formula & symmetry & system & method & remark & result \\
\hline
interstitial O near the interface of amorphous Al2O3 on amorphous InGa3Zn2O8 & - & 2.2 Å into the amorphous InGa3Zn2O8 from interface 1, bonded to 1 Al + 1 In + 1 Zn at charge +2, bonded to 2 Al + 1 Ga + 1 Zn at charge -2 & HISS & one site in one model; includes a wider rearrangement of the stack; the defect moves or rebonds away from this site; not converged with the cell's size; its depth differs with its charge; the same calculation in HSE06 missed its lab check & disproportionation energy U_eff for 2 D^q → D^(q+1) + D^(q−1), q = 0 2.37 eV; disproportionation energy U_eff for 2 D^q → D^(q+1) + D^(q−1), q = -1 -2.30 eV \\
alpha-Al2O3 & R-3c & Si on Al's site next to interstitial O, charge -3, C1 symmetry, local vibrational mode: the only one found about its light atoms, mostly of atoms other than the defect's Si and O & RPBE at r2SCAN's lattice & its lab check passed, but had no case like this; may depend on the cell's size and k-points & harmonic wavenumber 938 cm-1 \\
the reaction CF3C(O)CCO* → CC(CF3)O* + CO* on Rh(100) & - & - & harmonic transition-state theory on r2SCAN+rVV10//rev-vdW-DF2 & the same calculation in rev-vdW-DF2 missed its lab check on barriers & log10 k_f(200 °C) in s⁻¹ 7.8; log10 k_f(300 °C) in s⁻¹ 8.8; log10 k_f(400 °C) in s⁻¹ 9.4; log10 of the reverse rate constant in s⁻¹ at 300 °C, per site at unit coverages 1.0 \\
wurtzite GaN & P63mc & Re_Ga defect, net charge: +2, number of unpaired electrons: 2 & PBEsol (partly with r2SCAN force constants) + T-matrix & not checked against measurements; the defect's scattering is probably a little low; a charged defect's resonance can depend on the cell's size; leaves out scattering by the defect's spin or reorientation; from a small supercell, whose images affect the defect strongly & lowest phonon scattering resonance frequency (sharp or broad) from phase-shift analysis 2.7 THz \\
amorphous In2O3 & - & O atom (bonded to 4 In; 3.81 Å from the defect) at an O vacancy holding one H (charge +1; as H on metal; the missing O was bonded to 4 In; nearest metals In at 2.2 Å, In at 2.3 Å, In at 2.3 Å, In at 2.6 Å and In at 3.9 Å) & r2SCAN & not checked against measurements; a learned potential made the glass; without the cell's charged background, about 0.2 eV higher per unit of positive charge; with the core hole its sign may differ & O 1s binding energy shift in the initial-state approximation, relative to the O mean in the pristine film 0.38 eV; defect-induced initial-state shift in the O 1s binding energy of the same atom 0.09 eV \\
peroxyacetic acid/HF oxidation of the Si-Si bond in the silicon cluster model Si(SiH3)3-SiH3, in water & - & 3 more explicit waters, c(etchant) = 1 mol/L, etchant preassembled, oxidation in multiple steps & LC-ωPBE-D3(BJ)/SMD//B3LYP-D4 & this method missed its lab check & overall free-energy barrier ΔG‡ (25 °C, largest climb from the reactants or any earlier minimum) 127.0 kJ/mol; log10 of the Eyring rate constant per bond (s⁻¹) at 25 °C and 1 M preassociated etchant -9.5 \\
IrSi & Pnma & F at a vacancy trap on the Ir sublattice, F with 1 Si and 1 Ir neighbors & r2SCAN & - & d_min(F-Si) 1.74 Å; d_min(F-Ir) 2.14 Å; d(F–nearest occupied ideal Si site) 1.17 Å; distance from F to the nearest Ir vacancy 1.3 Å \\
an O vacancy with added 2 F near the interface of amorphous La2O3 on amorphous HfO2 & - & 0.5 Å into the amorphous HfO2 from interface 1 & HSE06 & one site in one model; a lower structure may be missing; includes a wider rearrangement of the stack; not checked against measurements & binding energy of 2 F relative to free atoms (positive = bound), with the Fermi level at midgap of amorphous La2O3 10.58 eV \\
O vacancy with 2 N in place of 2 O beside it near the interface of Al2O3 on As-terminated In0.5Ga0.5As(001) & - & 1.0 Å into the amorphous Al2O3 from interface 1, the upper (001) face of In0.5Ga0.5As terminated in arsenic, against Al2O3 & HSE06 & one site in one model & total spin moment in charge state -1 1 μ_B; largest local magnetic moment by Hirshfeld analysis, on Al, charge state -1 0.25 μ_B \\
Pca2₁ HfO2 with 6.25% Nd on cation sites, compensated by vacancies on 1.56% of O sites & - & (111) epitaxial film, biaxial strain of -2%, alloy modelled by one Hf30Nd2O63 SQS, spatially uniform switching via a tetragonal structure & PBEsol & the same calculation in r2SCAN+rVV10 missed its lab check; real films switch at far lower fields & intrinsic E_c from the steepest slope of the path (forward) 8.9 MV/cm; intrinsic coercive field for backward switching, from the steepest slope of the energy path 8.2 MV/cm \\
loss of Cl⁻ from ScCl2(NiPr2) on gas-phase electron attachment to leave neutral ScCl(NiPr2) & - & - & r2SCAN-D4//ωB97X-D3(BJ) & not checked against measurements & reaction threshold energy from thermochemistry at 0 K 1.80 eV \\
HfS2 (P-3m1) with Ta replacing 2.08% of the Hf atoms, i.e. 3.1×10²⁰ Ta atoms per cm³ & - & layered bulk, periodic dopants (q = 0), undoped r2SCAN+rVV10 cell, w/o SOC & TASK on r2SCAN+rVV10 geometries & not checked against measurements & calculated host E_g without dopants 1.941 eV \\